1. intermetallic MnFe$_7$ (Fm$\bar{3}$m, no. 225): WC density of electronic states g(E) within roughly 0.2 eV on either side of the Fermi level 1.422 states/eV per atom, DOS spin polarization near E$_F$ -33.50 %, maximum site-projected spin moment 2.821 μB
2. Sc2Au2CuZnAl2 (P-4m2): WC density of electronic states g(E) within roughly 0.2 eV on either side of the Fermi level 0.241 states/eV per atom
3. SrZn3Al4 (P4/mmm): DFT-LDA density of electronic states g(E) within roughly 0.2 eV on either side of the Fermi level 0.304 states/eV per atom
4. rock salt CZr (Fm$\bar{3}$m, no. 225): LAK density of electronic states g(E) within roughly 0.2 eV on either side of the Fermi level 0.124 states/eV per atom